Calculated properties

the reaction MoCp(CO)2(NO)* → Mo(cyclo[CCHCHCHCH])(CO)2(NO)* + H* on Mo(321) precovered with 10.8 NH per nm², 1.67 nm² cell / rev-vdW-DF2 (remark: the barrier may be far too high, as the path may not begin at the reactant's lowest pose) / C-H distance in the transition state (breaking bond): 1.33 Å / magnitude of the transition state's imaginary frequency (rigid slab): 783 cm-1 / net Bader charge on the adsorbate in the transition state: -1.55 e / zero-point correction to the forward barrier: -0.17 eV
a-Ta2O5 (4.7 OH/nm²), O atom (in C6H15O3Ti; bonded to H and Ti; accepting an H bond from O, donating an H bond to O) of the adsorbed product of the step O-Ti(OiPr)3* + H2O → O-Ti(OH)(OiPr)2* + iPrOH (earlier: Ti(OiPr)4 binds at O-H and loses OiPr as iPrOH), 0.79 nm⁻² coverage / PBEsol ΔSCF on r²SCAN+rVV10 geometries (remark: not checked against measurements; one small patch, and a learned potential made the glass; the surface is metastable, as it has a lower form; the product may have lower forms) / core-level O 1s binding-energy shift (relative to O bonded to 2 H in gaseous H2O): -4.50 eV
gaseous Sn(NH2)4, name: tetraamidotin / binary-encounter-Bethe (BEB) theory on G0W0 levels//ωB97X-D3(BJ) (remark: not checked against measurements) / electron energy at the peak of the ionization cross section: 73 eV
gallium nitride GaN, Mn-on-Ga substitution adjacent to an In-on-Ga substitution, charge 0, spin 2, about Cs symmetry, nucleus: Mn with 4 N at 1.92 to 2.03 Å, part of the defect and with the most spin / DD-PBE0 on HSE06 geometries (remark: transition-metal guests' couplings missed their lab check; the orbital term is left out, and may be large) / isotropic ⁵⁵Mn hyperfine coupling a: -95.1 MHz / axial ⁵⁵Mn hyperfine coupling b (A∥ = a + 2b): 20.8 MHz
missing O atom with F added, near the boundary of amorphous Al2O3 on amorphous SiO2, 2.1 Å into the a-Al2O3 from interface 1 / r2SCAN (remark: one site in one model; not checked against measurements) / binding energy (positive if bound) relative to a free F atom (charge +1 before and after): 7.41 eV / binding energy (positive if bound) relative to a free F atom (charge 0 before and after): 5.79 eV
monoclinic HfO2, Si-on-Hf substitution adjacent to a Sc-on-Hf substitution, charge 0, spin 1/2, about C1 symmetry, nucleus: Hf with 7 O at 2.03 to 2.25 Å, 2.21 Å from the atom with the most spin / DD-PBE0 on HSE06 geometries (remark: a lower, rearranged state exists) / net spin on the atom (in its Voronoi cell): -0.015 electrons
glassy Na2Si2O5, one Ar atom, at one cell's bottleneck, in a ring of 2 Na, 4 Si and 6 O atoms, centred 2.13 Å from the nearest atom of the undisturbed glass, closest contact Ar to Na 2.53 Å / r²SCAN+rVV10 (remark: a learned potential made the glass; bonds of the glass change) / length of the hop over the barrier: 6.2 Å / largest net move of an atom of the glass in the hop over the barrier: 0.6 Å / barrier of that single hop from its shallower side (at coarser settings): 1.24 eV / barrier of that single hop from its deeper side (at coarser settings): 1.35 eV
a (001) superlattice of perovskite SrTiO3 and SrZrO3, 1 and 3 cation planes in turn, stress-free, space group Pc, pseudocubic axes a ≤ b, single domain at 0 K and fixed strain / r²SCAN+rVV10 with PBEsol's Born charges and ε∞ (remark: not checked against measurements; the cell is polar, so this may be a frozen ferroelectric's response; omits the quantum motion that keeps real SrTiO3 non-polar) / permittivity between fields of ±1 MV/cm (normal to the layers): 42.0 / polarization induced by 1 MV/cm (normal to the layers): 3.63 μC/cm² / energy density stored at 1 MV/cm (normal to the layers): 1.80 J/cm³